crystal; case; method; remark; a_iso(⁶⁷Zn) [MHz]; ⁶⁷Zn dipolar hyperfine coupling T (A∥ = a_iso + 2T) [MHz]
wurtzite ZnO; pair made of Ga replacing Zn and N replacing O, charge +1, spin 1/2, about Cs symmetry, nucleus: Zn with 3 O at 1.96 to 1.99 Å and 1 N at 2.00 Å, 2.0 Å from the atom with the most spin, mean of 2 alike; HSE06; the isotropic part lacks core polarization; -15.8; 2.82